Computed values

With HSE06, we obtain for F$_{\mathrm{O}}$-Hf$_{\mathrm{Al}}$ in θ-Al$_2$O$_3$ (space group C2/m) (in its lowest form at each charge) (remark: the supercell may bias an open shell's anisotropy; not checked against measurements) a lowest principal value of the elastic dipole (positive if it expands the crystal) (charge -1, Fermi level at the valence band top) of 16.0 eV, a middle principal value of the elastic dipole (positive if it expands the crystal) (charge -1, Fermi level at the valence band top) of 20.6 eV and a highest principal value of the elastic dipole (positive if it expands the crystal) (charge -1, Fermi level at the valence band top) of 21.5 eV.